DFT results

La2MnSnO6 [Fm-3m], at 10 GPa by hybrid DFT (HSE06) => net moment 0.50 μB/atom
triclinic C1 Si7 Sn2 [P1], -1.2% biaxial strain in the (001) plane by SevenNet-l3i5 (machine-learned potential) (remark: doubtful: it relaxed to a cell whose proportions differ from the given one's by over 8%) => energy relative to the unstrained cell 1.968 meV/atom, mean in-plane stress, positive in tension -1.290 GPa